Calculated properties

monoclinic GaSi2Ti8 (C2/m, No. 12); r2SCAN; average Bader charge of Ti: 0.71 e; average Bader charge of Ga: -1.60 e; average Bader charge of Si: -2.04 e
orthorhombic Ni2PdZn8 (Cmmm, No. 65); r2SCAN; average Bader charge of Ni: -0.41 e; average Bader charge of Pd: -0.81 e; average Bader charge of Zn: 0.20 e
monoclinic C4H10Cl2N6O4Zn (P21/c, No. 14); r2SCAN+rVV10; average Bader charge of Zn: 1.41 e; average Bader charge of C: 2.04 e; average Bader charge of O: -1.27 e; average Bader charge of N: -1.32 e; average Bader charge of H: 0.49 e; average Bader charge of Cl: -0.73 e
triclinic AgF6Pb (P-1, No. 2); r2SCAN; average Bader charge of Ag: 1.36 e; average Bader charge of Pb: 2.50 e; average Bader charge of F: -0.64 e
orthorhombic C4FeTb2 (Ibam, No. 72); r2SCAN; average Bader charge of Tb: 1.81 e; average Bader charge of Fe: 0.62 e; average Bader charge of C: -1.06 e
C14H10N2O2 (P-1); r2SCAN+rVV10; average Bader charge of C: 0.29 e; average Bader charge of H: 0.08 e; average Bader charge of O: -1.19 e; average Bader charge of N: -1.28 e
orthorhombic C9H7FN2O (P212121, No. 19); r2SCAN+rVV10; average Bader charge of C: 0.22 e; average Bader charge of H: 0.23 e; average Bader charge of O: -1.22 e; average Bader charge of N: -0.81 e; average Bader charge of F: -0.70 e
tetragonal Fr4PoS (P4/mmm, No. 123); r2SCAN+rVV10; average Bader charge of Fr: 0.72 e; average Bader charge of Po: -1.39 e; average Bader charge of S: -1.51 e
tetragonal Au2CuLi (P4/mmm, No. 123); r2SCAN; average Bader charge of Li: 0.87 e; average Bader charge of Cu: 0.28 e; average Bader charge of Au: -0.57 e
monoclinic AgBiO7P2 (P21/c, No. 14); r2SCAN; average Bader charge of Ag: 0.74 e; average Bader charge of Bi: 2.19 e; average Bader charge of P: 3.86 e; average Bader charge of O: -1.52 e
orthorhombic Bi2F6O2 (Cmce, No. 64); r2SCAN+rVV10; average Bader charge of Bi: 2.25 e; average Bader charge of O: -0.01 e; average Bader charge of F: -0.75 e
alpha-SiZr; r2SCAN; average Bader charge of Zr: 1.34 e; average Bader charge of Si: -1.34 e